Simulation summary

DFT (r2SCAN) gives TcCo2In8 in No. 65 a net spin moment of 0.00 μB per atom.

HSEsol predicts that Cd16Zn16TeSe31 in No. 44 has a net spin moment of 0.00 μB per atom.

DFT (r2SCAN) gives Ba2Pb(AsO4)2 in No. 166 a net spin moment of 0.00 μB per atom.

r2SCAN+U gives V5O12 in No. 14 (remark: the magnetic order is undecided) a net spin moment of 0.06 μB per atom.

r2SCAN0 gives BaRhHf7O16 in No. 1 (remark: the magnetic order is undecided) a net spin moment of 0.04 μB per atom.

DFT (r2SCAN) predicts that Co2MnSb in No. 123 has a net spin moment of 1.50 μB per atom.

hybrid DFT (HSE06) gives Ca3Al2O6 in R-3 a net spin moment of 0.00 μB per atom.

DFT (r2SCAN) predicts that Zr5SiSb3 in P63/mcm has a net spin moment of 0.00 μB per atom.

r2SCAN+rVV10 predicts that HfRh3B in Pm-3m has a net spin moment of 0.00 μB per atom.

DFT (r2SCAN) gives InAlO2 in Pna21 a net spin moment of 0.00 μB per atom.

hybrid DFT (HSE06) gives orthorhombic cadmium diphosphide a net spin moment of 0.00 μB per atom.

DFT (r2SCAN) predicts that La4C in No. 221 has a net spin moment of 0.37 μB per atom.

DFT (r2SCAN) predicts that CaNi4P3 in P4/mmm has a net spin moment of 0.00 μB per atom.

hybrid DFT (HSE06) predicts that CsCuO in No. 63 has a net spin moment of 0.00 μB per atom.

r2SCAN+rVV10 predicts that zinc monoselenide in No. 225 has a net spin moment of 0.00 μB per atom.

DFT (r2SCAN) gives Sr2SnBi2 in No. 71 a net spin moment of 0.00 μB per atom.

DFT (r2SCAN) gives Ba2Zr3WF20 in No. 1 (remark: the magnetic order is undecided) a net spin moment of 0.08 μB per atom.

r2SCAN+D4 predicts that Au3Bi5Sb in No. 157 has a net spin moment of 0.00 μB per atom.

DFT (r2SCAN) predicts that YBi15Zr16O56 in R-3m has a net spin moment of 0.00 μB per atom.

DFT (r2SCAN) gives Hf3O in No. 167 a net spin moment of 0.00 μB per atom.

DFT (r2SCAN) predicts that Ti2Ge in No. 139 has a net spin moment of 0.00 μB per atom.

r2SCAN+rVV10 predicts that HfTa2C in Cmmm has a net spin moment of 0.00 μB per atom.

DFT (r2SCAN) gives Mg16MnCo15Ge16 in No. 121 (remark: the magnetic order is undecided) a net spin moment of 0.04 μB per atom.

DFT (r2SCAN) predicts that Er3Cu4Ge4 in No. 71 (remark: 4f moments left out) has a net spin moment of 0.00 μB per atom.